1. a-SiCN:H (21 at.% H, Si46N32C26H28), reaction Si-N + H2 → Si-H + H-N of one molecule with one Si-N bond, at one 1.79 Å bond picked as typical, with the attacked Si bonded to 4 N, and the leaving N to 3 Si at angles of 115° and 124° to the bond: PBE0-D3(BJ) on r2SCAN+rVV10 geometries (remark: the same calculation in r2SCAN+rVV10 missed its lab check on reaction energies; the glass is a bond-switching model; this glass's gap and easiest reactions may be those of defects) ΔrE relative to the infinitely separated molecule and glass, negative if exoergic 1.20 eV
2. bilayer of GaSe-type GaInS2 (S-Ga-In-S from the bottom) on PtSe2 in AbC BaaB stacking, sites lettered from the bottom, anions in capitals, strained to a common lattice: r2SCAN+rVV10 (remark: not checked against measurements) valence-band maximum (VBM) energy referenced to the upper vacuum level, at a fraction 0.21 of the path from Γ to K -6.222 eV, VBM weight on layer 1 from the bottom 72 %, VBM weight on layer 2 from the bottom 28 %, conduction band minimum (CBM) relative to the top-side vacuum level, at 0.48 of the way from Γ to M -4.724 eV, fraction of the CBM probability density in layer 1 from the bottom 96 %, fraction of the CBM probability density in layer 2 from the bottom 4 %
3. gas-phase silylation Co(Me-amd)2 + SiH4 → Co(Me-amd)(SiH3) + HMe-amd, HMe-amd: N,N'-dimethylacetamidine, Me-amd: N,N'-dimethylacetamidinate: r2SCAN-D4//ωB97X-D3(BJ) (remark: not checked against measurements) enthalpy of reaction at 298 K 117.1 kJ mol⁻¹
4. baddeleyite-type HfO2, complex formed by Li at an interstitial site and a Sn-for-Hf substitution, net spin 1 μB at charge 0 and 0 μB at charge -1, in a metastable form at charge 0: HISS (remark: one charge is never the lowest (negative U); the host also self-traps holes; such barriers missed their lab check, and real ones can be far lower) non-radiative hole-capture barrier by Marcus theory, starting from charge state -1 2.32 eV